Simulation summary

Formula; Space group; Functional; E_f [eV per atom]; expt.
Mg2Al2S3Te2; P-3m1; optB86b-vdW; -1.09; -
gallium antimonide; Pa-3; PET-MAD-S 1.6 (machine-learned potential); -0.11; GaSb (F-43m): formation enthalpy = -41.8 kJ/mol (298 K)
Zr4GaN2S; P-6m2; vdW-DF3-opt1; -1.62; -
ordered Nb2.5Ta0.5Ir; P-4m2; DFT (PBEsol); -0.44; -